{"formula": "orthorhombic AgCo7", "sg": "Fmm2", "xc": "PBEsol", "formation energy [eV atom⁻¹]": 0.20}
{"formula": "cubic Rh7Mn", "sg": "Fm-3m", "xc": "r2SCAN", "formation energy [eV atom⁻¹]": -0.13}